| Formula | Symmetry | System | Theory | Remark | Result |
|---|---|---|---|---|---|
| Ba4 Hf1 O6 | R-3c | - | r2SCAN | - | density 6.80 g/cm³; energy above competing phases 58 meV/atom; cohesive energy 5.99 eV/atom |
| Hf7 O16 Pd1(010) surface | Cc | - | r2SCAN | - | ionization potential 7.33 eV |
| Ac1 P1 | P6_3/mmc | - | r2SCAN | - | net magnetic moment 0.00 μB per atom |
| Ge1 Mo1 Si1 | Cmcm | - | r2SCAN | - | shear modulus 171 GPa; Young's modulus 398 GPa |
| Ga2 Mn5 N1 | Cmmm | - | r2SCAN | - | lead of parallel spins over the best other order -117 meV per magnetic atom |
| Mo1 Si2 | Cccm | nonmagnetic calculation | r2SCAN | - | theoretical band gap 0.00 eV |
| Al8 Cr7 Se20 | C2/m | - | r²SCAN+rVV10 | - | volume 22.6 Å³ per atom |
| Sr2Mg12Mn4Rh9Pd8 | P-3m1 | (0001) surface | r²SCAN+rVV10 | - | work function 2.65 eV |
| Ag1 Sb1 Se2 | Pnma | - | r²SCAN+D4, with faces that a learned potential relaxed and DFT didn't | - | formation energy of a 5 nm particle, from slabs that a learned potential relaxed and DFT didn't -0.132 eV per atom |
| Ag1 Hf1 Sb1 Se4(001) surface | P4_122 | - | r2SCAN | - | surface energy 0.37 J/m² |
| Cu1 La1 S3 Sr1 | Pnma | - | r2SCAN | - | bulk modulus 67 GPa |
| orthorhombic SmAlO3(112) surface | - | against: SiC | r2SCAN | about 0.5 eV less on a face of like energy; 4f levels left out | semilocal ionisation energy 7.24 eV; semilocal electron affinity 1.91 eV |
| Mg3 Se2 Te1 | Immm | - | r²SCAN+rVV10 | - | density 4.47 g/cm³; energy above competing phases 42 meV/atom; cohesive energy 3.51 eV/atom |
| Rh2TiGe | I4/mmm | (112) surface | r2SCAN | - | surface energy 1.60 J/m² |
| O8 S2 Si1 | Pnnm | - | HSEsol | - | net magnetic moment 0.00 μB per atom |
| ordered HfGe0.5Si0.5O4 | I-4 | - | r2SCAN | - | static dielectric constant 15.0 |